Simulation summary

polar o-phase (Pca21) Hf0.5Zr0.5O2 (111) film with 6 layers of metal ions and vacuum on both sides, polar axis c, Hf and Zr in alternate planes, with 1 × (OH⁻ added on the positive face and H⁺ added on the negative face), doped with 1 Sr for Hf and 1 O vacancy per 45 Å² cell, dopants in the outermost cation layer at the polarization's negative face
functional: PBEsol on r²SCAN+rVV10 geometries
remark: not checked against measurements; includes a lasting rearrangement of the host
solution energy (taking up rock-salt SrO and giving off monoclinic HfO2): -1.358 eV per Sr